DFT-r2SCAN predicts that HoAl₃ (R-3m, No. 166) has an unscreened Drude plasma energy of 4.30 eV, a lowest plasmon frequency of 15.13 eV, an absorptance averaged over the solar spectrum in the opaque limit of 38 %, a T_lum (film thickness 10 nm) of 14 %, a width of the photon-energy range with hyperbolic dispersion of 0.00 eV and an average interband ε₂ between 800 and 2500 nm of 36.

r2SCAN+rVV10 predicts that NaAgGaCl₅ (C2/c, No. 15) has a V_zz(Na) of -1.62 ×10²¹ V/m², a η_Q(Na) of 0.45, a magnitude of the Na quadrupole coupling constant of 4.07 MHz, a highest Na NQR frequency of 2.10 MHz, a V_zz(Ag) of -12.3 ×10²¹ V/m² and a η_Q(Ag) of 0.69.

r2SCAN+rVV10 predicts that Sr₄AlSb₄ (P4₂/nmc, No. 137) has an unscreened Drude plasma energy of 1.70 eV, a lowest principal unscreened plasma frequency of 1.59 eV, a lowest plasmon frequency of 12.14 eV, an absorptance averaged over the solar spectrum in the opaque limit of 71 %, a T_lum (film thickness 10 nm) of 54 % and a width of the photon-energy range with hyperbolic dispersion of 0.00 eV.

DFT-r2SCAN predicts that SrZn2In2 (I4/mmm) has a magnitude of the Zn quadrupole coupling constant of 6.32 MHz, a highest Zn NQR frequency of 1.90 MHz, a V_zz(In) of 2.58 ×10²¹ V/m², a η_Q(In) of 0.00, a magnitude of the In quadrupole coupling constant of 48.1 MHz and a highest In NQR frequency of 8.02 MHz.

r2SCAN+rVV10 shifted to the HSE06 gap gives Ag₂CdIBr₃ (P1, No. 1) a refractive index for 589 nm light polarised at an angle of 59° to the a-axis of 2.07, a refractive index at 589 nm in a direction 24° from the b axis of 2.08 and a n (λ = 589 nm, E at 31° to c) of 2.10.

DFT-r2SCAN predicts that Ba5Rh2O9 (P321) has a J_s of 0.089 T and a spin polarization ratio at the Fermi level of -100 %.

r2SCAN+rVV10 shifted to the HSE06 gap predicts that Li₆SnI₈ (Fm-3m, No. 225) has a direct absorption onset at α = 10 μm⁻¹ of 3.51 eV, a direct absorption coefficient at 589 nm of 0.00 per μm and a η_max of an ideal 0.5 μm thick solar cell (direct transitions only) of 1.4 %.

r2SCAN+SOC gives RaCdOSe (P6₃mc, No. 186) a valence-band spin splitting of 0.00 meV, a CB spin splitting of 5 meV and a conduction-band spin-splitting coefficient α of 0.33 eV Å.

DFT-r2SCAN predicts that Hf3Mo3AsP2 (P-62m) has an average interband ε₂ between 800 and 2500 nm of 20.

DFT-HSE06 predicts that NaMoCl₆ (P4₂/m, No. 84) has a calculated E_g of 1.43 eV.

DFT-r2SCAN predicts that LuMnGe2 (Cmmm) has an average Bader charge of Lu of 1.57 e, an average Bader charge of Mn of 0.44 e and an average Bader charge of Ge of -1.01 e.

r2SCAN+rVV10 gives AgCuScSe3 (Cmcm) a ρλ product along the least favorable axis of 112 ×10⁻¹⁶ Ω m².

DFT-r2SCAN predicts that CaAgZn₂Ga₂ (P-3m1, No. 164) has an unscreened Drude plasma energy of 6.09 eV, a lowest principal unscreened plasma frequency of 4.74 eV, a lowest plasmon frequency of 12.58 eV, a plasmonic figure of merit −ε′/ε″ at 633 nm of 0.40, an absorptance averaged over the solar spectrum in the opaque limit of 34 % and a T_lum (film thickness 10 nm) of 23 %.

DFT-r2SCAN predicts that LaCeVN₄ (Cmcm, No. 63) has a reflectance at 450 nm of 38 %, a reflectance at 550 nm of 39 %, a reflectance at 633 nm of 40 % and a reflectance at 650 nm of 40 %.

DFT-r2SCAN gives Ag₂PF₆ (C2/c, No. 15) a single-crystal elastic constant C46 of 1.5 GPa.

DFT-r2SCAN predicts that LiYPd₂P₂ (P-3m1, No. 164) has a V_zz(P) of 1.89 ×10²¹ V/m² and a η_Q(P) of 0.00.

r2SCAN+rVV10 gives K₂USnSe₄ (P2/m, No. 10) an energy offset ΔE to the next same-spin valence band of 0.16 eV.

DFT-r2SCAN gives calcium nitride fluoride (Fd-3m, No. 227) a N 2p PDOS per atom integrated over occupied states of 4.9, a N 2p-band center vs. VBM (occupied states) of -0.51 eV, a F 2p PDOS per atom integrated over occupied states of 5.8 and a F 2p-band center vs. VBM (occupied states) of -6.32 eV.

r2SCAN shifted to the HSE06 gap gives MgZnCo₄S₈ (F-43m, No. 216) a direct absorption coefficient at 589 nm of 0.00 per μm and a η_max of an ideal 0.5 μm thick solar cell (direct transitions only) of 6.8 %.

r2SCAN+U shifted to the HSE06 gap predicts that Ca₂MnSbO₆ (P-1, No. 2) has a long-wavelength index of refraction of 2.01, an ion-clamped dielectric constant of 4.04, a real part of the complex refractive index at 589 nm of 2.07, a zero-frequency electronic birefringence Δn(0) of 0.100, a Δn at 589 nm of 0.123 and a direct absorption onset at α = 1 μm⁻¹ of 3.82 eV.

DFT-r2SCAN predicts that Sc₆Ir₅Sn (Immm, No. 71) has a plasma frequency ω_p of 3.49 eV, an rms Fermi velocity ⟨v_F²⟩^(1/2) of 4.48 ×10⁵ m/s, a ρ·λ of 19.6 ×10⁻¹⁶ Ω m², a smallest principal plasma frequency of 3.22 eV, a maximum plasma frequency of 3.76 eV and a resistivity–mean free path product along the best axis of 15.7 ×10⁻¹⁶ Ω m².

DFT-r2SCAN gives Pu(NO₂)₃ (R3m, No. 160) a volume per atom of 12.5 Å³/atom.

DFT-r2SCAN predicts that Rh₅PdAl₆ (Immm, No. 71) has a width of the photon-energy range with hyperbolic dispersion of 0.00 eV and an average interband ε₂ between 800 and 2500 nm of 25.

r2SCAN+rVV10 gives Cs₂B₁₂Br₁₂ (R-3, No. 148) an energy separation ΔE to the next valence band of 0.01 eV.

DFT-r2SCAN predicts that Zr₆VBi₂ (P-62m, No. 189) has a zirconium 4d density of states at the Fermi energy per eV per zirconium atom of 0.80, a vanadium 3d density of states at the Fermi energy per eV per vanadium atom of 0.89, a bismuth 6s density of states at the Fermi energy per eV per bismuth atom of 0.005 and a bismuth 6p density of states at the Fermi energy per eV per bismuth atom of 0.081.

DFT-r2SCAN gives Li₂Cu₅Si₄O₁₄ (P-1, No. 2) a d_NN(Si–O) of 1.60 Å, a d_NN(Cu–O) of 1.88 Å and a d_NN(Li–O) of 1.95 Å.

DFT-r2SCAN predicts that MnGe₄Se₅ (I4, No. 79) has a d_NN(Ge–Se) of 2.57 Å and a d_NN(Mn–Se) of 2.71 Å.

DFT-r2SCAN predicts that Cu₂MgGeSe₄ (I-42m, No. 121) has an energy separation ΔE to the next valence band of 0.00 eV.

DFT-r2SCAN predicts that Mg₂Pd₃Au₃ (Pmmm, No. 47) has an average QTAIM atomic volume of Mg of 5.5 Å³, an average QTAIM atomic volume of Pd of 18.5 Å³ and an average QTAIM atomic volume of Au of 20.7 Å³.

DFT-HSE06 gives Y₄GeSiS₂ (I-4m2, No. 119) a calculated E_g of 0.00 eV.

DFT-r2SCAN gives Y2V4Zn3N3 (C2/c) a ΔE_f of -0.94 eV/atom.

DFT-r2SCAN gives Ba₂Rh₃Ir₂B₄ (Fmmm, No. 69) a volume per atom of 15.2 Å³/atom.